According to DFT (PBEsol), the (001) surface of Ag2CO3 (P21/m) (4.9 Å film) has an IP of 5.81 eV.
According to DFT (PBE), rhombohedral GeTe(11-20) (12.5 Å film) has an IP of 4.55 eV.